Computed values

| crystal | case | functional | remark | result |
|---|---|---|---|---|
| amorphous HfO2 with 6.7×10¹⁴ OH/cm² | reaction O-H* + HfCpCl3 → O-HfCl3* + CpH (HfCpCl3 = trichloro(cyclopentadienyl)hafnium) at a full inhibitor layer of aniline (bound by aniline + OH* → C6H6N* + H2O; 4.2 per nm²), less one molecule per cell,, 1.19 nm² cell | r2SCAN+rVV10 | one patch of a glass that a learned potential made | reacting H-C distance at the transition state 1.32 Å; reacting Hf-O distance at the transition state 2.00 Å; reacting O-H distance at the transition state 1.35 Å; reacting Hf-C distance at the transition state (shortest of 5) 2.58 Å; reacting Hf-C distance at the transition state (longest of 5) 3.49 Å |
| methyl-functionalized amorphous SiO2 (model of SiOCH) with 2.8 Si-CH3/nm² and 1.4 OH/nm² | reaction O-H* + Ir(MeCp)(chd) → O-Ir(MeCp)(chd·H)* (Ir(MeCp)(chd) = (1,3-cyclohexadiene)(methylcyclopentadienyl)iridium) at a full inhibitor layer of (dimethylamino)trimethylsilane (bound by SiMe3(NMe2) + H* → SiC3H9* + C2H7N; 0.7 per nm²), 1.45 nm² cell | r2SCAN+rVV10 | one patch of a glass that a learned potential made; the slab may have a lower form | reacting H-C distance at the transition state 1.15 Å; reacting Ir-O distance at the transition state 2.74 Å; reacting O-H distance at the transition state 1.85 Å; reacting Ir-C distance at the transition state 2.54 Å |